Computed values

## amorphous SiO2 with 4.1 OH per nm², reaction [C4H9O3P]H* + HfCp(NMe2)3 → [C4H9O3P]Hf(C5H5)(NMe2)2* + HNMe2 (HfCp(NMe2)3 = (cyclopentadienyl)tris(dimethylamido)hafnium) at a full inhibitor layer of butylphosphonic acid (bound by BuPO3H2 + OH* → PC4H10O3* + H2O; 3.4 per nm²), less one molecule per cell,, 1.45 nm² cell, gas at 10 Pa
transition-state theory on rev-vdW-DF2//r²SCAN+rVV10 results
remark: not checked against measurements; an upper limit; one patch of a glass that a learned potential made; the slab has a lower form; with estimated vibrations
log10 of the reactive sticking probability at 250 °C: 0.0

## one K atom on free-standing monolayer 1H-MoSe2 with two neighbouring empty Se columns
r²SCAN+rVV10 results
remark: this method missed its lab check
binding energy at the most stable site, relative to the free atom (positive = bound): 3.08 eV
transition-state energy for penetration relative to the free atom: -1.29 eV
energy change on moving one K atom from the bulk to its most stable site: -2.15 eV
ΔE_TS for passing through the sheet (ref. bulk K): -0.37 eV
most favourable site energy, adatom on the perfect sheet taken as zero: -1.46 eV
energy at the top of the pass-through path measured from the adatom state on the pristine monolayer: 0.32 eV

## monoclinic zirconia, H interstitial, spin magnetic moments of 1 and 0 μB in charge states 0 and -1, respectively, metastable in charge state 0
r2SCAN results
remark: one charge is never the lowest (negative U); the host also self-traps holes; from an extrapolated curve; such barriers missed their lab check, and real ones can be far lower
classical hole capture barrier at charge -1 from the configuration coordinate diagram: 0.07 eV

## amorphous-phase InGaZnO₄, O atom (bonded to 1 In, 1 Ga and 1 Zn at 1.85 to 2.01 Å), defect-free, melt-quenched sample 1
r2SCAN results
remark: such values missed their lab check; a learned potential made the glass
¹⁷O quadrupole coupling constant (C_Q): 5.22 MHz
quadrupolar asymmetry: 0.19

## Br atom transfer from adsorbed SiBr₂I₂ to the Si-terminated TaSi₂(101̄2) surface, leaving SiBrI₂*
harmonic transition-state theory on RPBE//rev-vdW-DF2 results
remark: the path may rise further; only an estimate, as no saddle converged; further bonds break past the saddle
common logarithm of the rate constant of the back reaction in s⁻¹ per site, at 300 °C and unit coverages: 0.2
log10 of the reaction probability per gas-surface collision at 300 °C: -11.1

## ZrO₂ (polar orthorhombic Pca2₁) doped with La on 6.25% of the cation sublattice and charge-balanced by vacancies on 1.56% of O sites, zero stress, one Zr₃₀La₂O₆₃ special quasirandom structure (SQS)
HSE06 results
remark: not checked against measurements
calculated band gap E_g (counting any defect levels): 4.98 eV

## oxygen vacancy near the Al₂O₃/Ge(001) interface, in a-Al₂O₃ at a distance of 3.5 Å from interface 1, where the upper Ge(001) surface meets Al₂O₃, at a position bonded to 3 Al
TASK results
remark: one site in one model; includes a wider rearrangement of the stack; not converged with the cell's size; a lower structure may be missing; the same calculation in HSE06 missed its lab check
effective correlation energy U (negative for negative-U behavior), charge state +1: -1.65 eV

## Cu2Mo3Se4 in P-1, r2SCAN structure, axes a < b < c
PBEsol + Boltzmann transport with a constant mean free path results
remark: not checked against measurements
three-axis average of the transverse orbital MR at a field-mean free path product of 100 T nm: 2.3 %
three-axis average of the transverse orbital MR at a field-mean free path product of 1000 T nm: 64 %
three-axis-averaged longitudinal orbital magnetoresistance at Bλ = 100 T·nm: 1.4 %
three-axis-averaged longitudinal orbital magnetoresistance at Bλ = 1000 T·nm: 31 %

## gaseous Mo(NtBu)(NH2)⁻, anion of: amido(tert-butylimido)molybdenum
ωB97M-V//ωB97X-D3(BJ) results
ground-state spin multiplicity (2S + 1): 3

## antipolar orthorhombic (Pbca) HfO2 with Y on 3.12% of the cation sites, Sc on 3.12% of the cation sites and compensating vacancies on 1.56% of the O sites, stress-free, one quasi-random Hf30YScO63 cell
r2SCAN results
remark: not checked against measurements
energy referenced to the polar Pca21 structure: -11.6 meV per formula unit

## the reactant complex of the gas-phase ligand exchange Nb(CH3)3Cl2 + AlH3 → NbH(CH3)2Cl2 + AlH2(CH3), singlet
PBE0-D3(BJ)//ωB97X-D3(BJ) results
remark: not checked against measurements
H(298 K) − ΣH(free reactants, 298 K): -108.6 kJ/mol

## reaction Ti(CH3CH(CH3)O)2* → Ti(CH3CH(CH3)O)(CH3C(CH3)O)* + H* on Al-terminated γ-TiAl(110)
harmonic transition-state theory on RPBE//rev-vdW-DF2 results
remark: may include the slab's own magnetism; the barrier may be too low, as DFT didn't follow the whole path
log10 of the forward rate constant in s⁻¹ at 200 °C: 2.4
log10 of the forward rate constant in s⁻¹ at 300 °C: 4.2
log10 of the forward rate constant in s⁻¹ at 400 °C: 5.4
common logarithm of the rate constant of the back reaction in s⁻¹ per site, at 300 °C and unit coverages: 8.8